Simulation summary

- ordered Ge₀.₆Si₀.₄ (P1), germanium-site arsenic (As_Ge) (site 2 of 6), 1 out of 18: r²SCAN (remark: doubtful: it includes the strain energy of another functional's geometry) substitution energy 0.6 eV
- ordered CoGe₀.₁₂₅Si₀.₈₇₅ (R3), cobalt-site gold (Au_Co) (site 4 of 4), 1 out of 16: PBE (remark: doubtful: it includes the strain energy of another functional's geometry) substitution energy 2.7 eV
- GeBi2Te4 (R3m), sheet, 1 layer: LDA cleavage energy 0.3 J/m2
- Tl3AsSe2S (Cm), (010) surface, 4.8 Å film: r²SCAN calculated band gap 2.2 eV